Calculated properties

Calculations on the (10-10) surface plane of GeSb2 (No. 164) with r2SCAN+rVV10 yield a surface energy σ of 0.60 J m-2.
Calculations on the (010) surface plane of Er2HfS5 (No. 55) with r2SCAN+rVV10 yield a surface energy σ of 0.34 J m-2.
Calculations on the (331) surface plane of Cr3Ga (No. 225) with r²SCAN yield a surface energy σ of 2.11 J m-2.
With PBEsol, with HSE06's band energies, we obtain for WSeS (No. 164) an acoustic-phonon share of the inverse hole mobility 1/μ_h (nearest 5%) of 40 %, a momentum relaxation time τ_m for holes of 130 fs, a μ_h along c (tetragonal, trigonal or hexagonal) of 140 cm²/Vs, a hole mobility μ_h along the most favorable axis, calculated with full matrix elements of 460 cm²/Vs, a thermopower magnitude at a hole density of 10¹⁸ cm⁻³ from the same model of 380 μV/K and a hole DOS effective mass from the HSE06 band structure of 0.67 m0.
Calculations on the (100) surface plane of NiPtO3 (No. 33) with r2SCAN+U yield a surface energy σ of 1.97 J m-2.
Calculations on the (0001) surface plane of 4H-Ge (No. 194) with r²SCAN yield a surface energy σ of 1.35 J m-2. In the lab, Ge (Fd-3m) shows a surface energy of 1.06 J/m² ({111} implied).
With r2SCAN+rVV10, we obtain for ordered ZnIn3.75Ga0.25ON4 (No. 1) a bulk elastic modulus of 143 GPa.
With r²SCAN, we obtain for Pd2I3Br (C2221) a V/N of 32.8 Å3/atom.